{"compound": "CsAg3Te2", "space_group": "C2/m", "method": "r2SCAN+rVV10 with independent particles and HSE06's gap, where absorption reaches 1 per μm", "absorption onset (α = 1 μm⁻¹) [eV]": 1.33}
{"compound": "delafossite CuInO2", "space_group": "R-3m", "method": "r2SCAN+rVV10 with independent particles and HSE06's gap, where absorption reaches 1 per μm", "remark": "by direct transitions alone, 1.41 eV above the indirect gap", "absorption onset (α = 1 μm⁻¹) [eV]": 3.14}
{"compound": "ZnTe₂O₅", "space_group": "Pbcn", "method": "r2SCAN with independent particles and HSE06's gap, where absorption reaches 1 per μm", "remark": "0.48 eV above the gap", "absorption onset (α = 1 μm⁻¹) [eV]": 3.82}
{"compound": "KZnSb", "space_group": "P6₃/mmc", "method": "r2SCAN+rVV10 with independent particles and HSE06's gap, where absorption reaches 1 per μm", "absorption onset (α = 1 μm⁻¹) [eV]": 1.44}
{"compound": "POBr₉", "space_group": "P2₁/m", "method": "an independent-particle absorption spectrum (r2SCAN+D4, shifted to HSE06's gap)", "remark": "by direct transitions alone, 0.11 eV above the indirect gap", "absorption onset (α = 1 μm⁻¹) [eV]": 2.86}
{"compound": "Si₂SBr₂", "space_group": "Cmcm", "method": "an independent-particle absorption spectrum (r2SCAN+rVV10, shifted to HSE06's gap)", "remark": "by direct transitions alone, 0.10 eV above the indirect gap", "absorption onset (α = 1 μm⁻¹) [eV]": 1.58}
{"compound": "LiMg₂TcN₄", "space_group": "Pnma", "method": "r2SCAN with independent particles and HSE06's gap, where absorption reaches 1 per μm", "absorption onset (α = 1 μm⁻¹) [eV]": 3.08}
{"compound": "RbYCdSe₃", "space_group": "Cmcm", "method": "r2SCAN with independent particles and HSE06's gap, where absorption reaches 1 per μm", "absorption onset (α = 1 μm⁻¹) [eV]": 3.10}
{"compound": "Be10P2Se7", "space_group": "P3m1", "method": "r2SCAN+rVV10 with independent particles and HSE06's gap, where absorption reaches 1 per μm", "remark": "by direct transitions alone, 1.21 eV above the indirect gap", "absorption onset (α = 1 μm⁻¹) [eV]": 2.69}
{"compound": "chalcopyrite-type CuPN₂", "method": "r2SCAN with independent particles and HSE06's gap, where absorption reaches 1 per μm", "remark": "by direct transitions alone, 0.55 eV above the indirect gap", "absorption onset (α = 1 μm⁻¹) [eV]": 3.84}
{"compound": "NaInS2", "space_group": "R-3m", "method": "r2SCAN+rVV10 with independent particles and r2SCAN+rVV10's gap, where absorption reaches 1 per μm", "remark": "by direct transitions alone, 0.70 eV above the indirect gap", "absorption onset (α = 1 μm⁻¹) [eV]": 2.99}
{"compound": "Zn₄Ge₃Mo₃O₁₆", "space_group": "Pmc2₁", "method": "r2SCAN with independent particles and HSE06's gap, where absorption reaches 1 per μm", "remark": "by direct transitions alone, 0.02 eV above the indirect gap", "absorption onset (α = 1 μm⁻¹) [eV]": 3.10}
{"compound": "NaNbOF₄", "space_group": "Cc", "method": "r2SCAN+rVV10 with independent particles and HSE06's gap, where absorption reaches 1 per μm", "absorption onset (α = 1 μm⁻¹) [eV]": 6.22}
{"compound": "KAg3O2", "space_group": "Fd-3m", "method": "r2SCAN with independent particles and HSE06's gap, where absorption reaches 1 per μm", "absorption onset (α = 1 μm⁻¹) [eV]": 1.57}
{"compound": "InGa₂Se₃", "space_group": "Cmcm", "method": "r2SCAN+rVV10 with independent particles and HSE06's gap, where absorption reaches 1 per μm", "absorption onset (α = 1 μm⁻¹) [eV]": 1.73}
{"compound": "RaTeI", "space_group": "P4bm", "method": "r2SCAN+rVV10 with independent particles and HSE06's gap, where absorption reaches 1 per μm", "remark": "by direct transitions alone, 0.06 eV above the indirect gap", "absorption onset (α = 1 μm⁻¹) [eV]": 1.50}
{"compound": "SrGe₂O", "space_group": "P6₃mc", "method": "r2SCAN with independent particles and r2SCAN's gap, where absorption reaches 1 per μm", "absorption onset (α = 1 μm⁻¹) [eV]": 1.05}
{"compound": "corundum-type In2O3", "space_group": "R-3c", "method": "r2SCAN with independent particles and G0W0's gap, where absorption reaches 1 per μm", "remark": "by direct transitions alone, 0.41 eV above the indirect gap", "absorption onset (α = 1 μm⁻¹) [eV]": 3.40}
{"compound": "BiSBr", "space_group": "P3m1", "method": "r2SCAN+rVV10 with independent particles and r2SCAN+rVV10's gap, where absorption reaches 1 per μm", "remark": "by direct transitions alone, 0.10 eV above the indirect gap", "absorption onset (α = 1 μm⁻¹) [eV]": 2.04}
{"compound": "LaTeF", "space_group": "P6₃/mmc", "method": "r2SCAN+rVV10 with independent particles and HSE06's gap, where absorption reaches 1 per μm", "absorption onset (α = 1 μm⁻¹) [eV]": 1.70}
{"compound": "Li₂HgCl₂", "space_group": "I4/mmm", "method": "r2SCAN+rVV10 with independent particles and HSE06's gap, where absorption reaches 1 per μm", "remark": "by direct transitions alone, 1.65 eV above the indirect gap", "absorption onset (α = 1 μm⁻¹) [eV]": 3.40}
{"compound": "KAuCl3", "space_group": "C2/m", "method": "r2SCAN+rVV10 with independent particles and HSE06's gap, where absorption reaches 1 per μm", "remark": "by direct transitions alone, 0.04 eV above the indirect gap", "absorption onset (α = 1 μm⁻¹) [eV]": 1.41}
{"compound": "CsLiBe₂Cl₆", "space_group": "P1", "system": "gap: G0W0, wavelength: 157, thickness: 500", "method": "r2SCAN+rVV10 with independent particles and G0W0's gap, where absorption reaches 1 per μm", "absorption onset (α = 1 μm⁻¹) [eV]": 9.66}
{"compound": "Cs2SbF7", "space_group": "Fm-3m", "system": "gap: own, wavelength: 589, thickness: 500", "method": "r2SCAN with independent particles and r2SCAN's gap, where absorption reaches 1 per μm", "remark": "by direct transitions alone, 0.06 eV above the indirect gap", "absorption onset (α = 1 μm⁻¹) [eV]": 1.47}